When InRhZrMg (#216) is calculated with optB86b-vdW, the elastic constant C44 is 81.98 GPa, the Poisson's ratio (Hill average) is 0.335, the longitudinal speed of sound in a polycrystal is 4.851 km/s, the transverse speed of sound in a polycrystal is 2.417 km/s and the elastic Debye temperature is 308.6 K. We ran WC on Au₃Lu₂Y (#123) and found that its density of states within about 0.2 eV of the Fermi level is 0.512 states/eV per atom. When Fe2CoPd (I4/mmm) is calculated with PET-OMat-S (machine-learned potential), the shear modulus (Hill average) is 48.54 GPa, the Young's modulus (Hill average) is 130.7 GPa, the elastic constant C11 is 160.6 GPa, the elastic constant C12 is 110.8 GPa, the elastic constant C13 is 142.6 GPa and the elastic constant C33 is 218.5 GPa. When Lu₂Sr₃O₅Te (#123) is calculated with PBEsol, the hole mass (harmonic mean over directions) is 0.678 m_e. We ran PBEsol on RhLa₃Te₂ (#139) (same cell size and shape as La₃RhSe₂) and found that its density of states within about 0.2 eV of the Fermi level is 0.891 states/eV per atom. We ran mBJ on Mg₃Sb₂O₈ (#64) and found that its mean electron effective mass is 0.48 m_e. We ran EV93 on Ga₄CaO₇ (#15) (under uniaxial strain of +0.5% in the [010] direction) (remark: doubtful) and found that its hole mass (harmonic mean over directions) is 1.982 m_e. When nickel digermanide (#64) (applied [100]–[010] shear of +2.25%) is calculated with SevenNet-0 (machine-learned potential), the energy relative to the unstrained cell is 0.309 meV/atom and the shear stress is 0.291 GPa. When SrSc2InGe (I4mm) is calculated with PBEsol, the volume is 25.8 Å³/atom. When Ir₃MnO₈ (#166) (under uniaxial strain of +2% in the [112̄0] direction) is calculated with HSE06 (remark: doubtful: the run may have ended in a false, metastable or unconverged electronic or spin state), the calculated band gap is 0.00 eV. When Al₃NiPt₂Hf₃ (#189) (under uniaxial strain of +0.8% in the [0001] direction) is calculated with PBEsol, the volume is 16.6 Å³/atom. We ran AM05 on ordered Zn₀.₈₇₅Hg₀.₁₂₅Se₀.₈₇₅Te₀.₁₂₅ (#156) (under uniaxial strain of -2% in the [0001] direction) and found that its calculated smallest direct gap is 0.460 eV. We ran vdW-DF-cx on ordered Mg₁.₅Cd₀.₅SnO₃ (#99) (remark: doubtful: it includes the strain energy of another functional's geometry) and found that its formation energy is -1.82 eV/atom. When NiAuIn (Imma) (-0.8% uniaxial strain along [010]) is calculated with PBEsol, the volume is 17.9 Å³/atom. We ran SevenNet-0 (machine-learned potential) on copper silver sulfide (#63) (-1% equibiaxial strain in (001)) and found that its lowest optical phonon at the zone centre (negative if imaginary) is 33.62 cm⁻¹. When PtCo₃Pd₃Mn (#99) is calculated with PBEsol, the net magnetic moment is 1.26 μB/atom.